Simulation summary

CdTe (110) [F4̄3m] with a SrTe (100) [Fm3̄m] overlayer, coincidence cell 2 by r2SCAN+rVV10 => interface separation energy 0.259 J m-2, smallest cross-interface atomic separation 3.06 angstrom, interface dipole -0.777 eV
Ge₀.₈₇₅Sn₀.₁₂₅/Si₀.₉₆₈₇₅Sn₀.₀₃₁₂₅ heterojunction, (110) orientation, at the in-plane lattice constant of Si₀.₃₇₅Ge₀.₆₂₅ by HSE06 + spin-orbit coupling => valence-band offset (Ge₀.₈₇₅Sn₀.₁₂₅ minus Si₀.₉₆₈₇₅Sn₀.₀₃₁₂₅) 0.962 eV, theoretical E_g(Ge₀.₈₇₅Sn₀.₁₂₅) 0.127 eV, theoretical E_g(Si₀.₉₆₈₇₅Sn₀.₀₃₁₂₅) 0.927 eV
Mg₂SiO₄ (010) [Pnma] on top of Al₂O₃ (011̄2) [R3̄c] by r2SCAN+rVV10 with HSE06 band edges => valence-band offset (Mg₂SiO₄ minus Al₂O₃) 0.390 eV, conduction-band offset (Mg₂SiO₄ minus Al₂O₃) -1.02 eV
Ba3ThN2Br (space group R3m) by r2SCAN+rVV10 (remark: the crystal is unstable) => exothermicity of the reaction with Mg(s) 0.65 eV per Mg atom